## Si, Zn_Si–Ge_Si pair, N↑ − N↓ equivalent to 2 μB at q = 0 and 1 μB at q = -1
HSE06 + one-dimensional multiphonon theory results
remark: the spin is unsure; from an extrapolated curve; such values missed their lab check badly, and real capture can be far faster
hole capture cross-section σp at 300 K via direct multiphonon emission, defect charge q = -1 before capture: 3.4e-14 cm²
hole capture cross-section σp at 150 K via direct multiphonon emission, defect charge q = -1 before capture: 2.4e-14 cm²
hole capture cross-section σp at 450 K via direct multiphonon emission, defect charge q = -1 before capture: 4.3e-14 cm²
Cp (300 K, direct multiphonon capture, defect charge q = -1 before capture): 5.2e-07 cm³/s
activation energy of the hole capture cross section near 300 K for charge state -1: 0.02 eV

## a free-standing (001) film of 8 cation layers cut from α-PbO2-type (Pbcn) GeO2, indexed on a 4.3 × 5.3 × 4.8 Å cell, bare
r2SCAN+rVV10 results
remark: not checked against measurements; the k-mesh can miss a band edge
mean IE of the two faces: 9.10 eV
electron affinity averaged over both surfaces: 6.04 eV
calculated E_gap (counting any surface states): 3.06 eV

## the reaction CHC* → CH* + C* on Ir(111) precovered with 5.8 N per nm², 1.03 nm² cell
harmonic transition-state theory on RPBE//rev-vdW-DF2 results
log10(k_rev/s⁻¹) at 300 °C, per site at unit coverages: 2.6

## the first transition state in the aqueous cleavage of the Si-N bond of Si(OSiH3)2(NH2)-NHSiH3 (a cluster model of silicon oxynitride) by F⁻ with NH4⁺, 3 further explicit waters, etchant at 1 mol/L, its parts already together, associative path; at this point: Si-F forms
B3LYP-D4/C-PCM results
Si(central)–N(leaving) bond length: 1.713 Å
magnitude of the imaginary wavenumber: 86 cm^-1
internuclear distance of the nascent Si–F bond: 2.409 Å
angle of the bond being formed to the leaving-group bond: 79 deg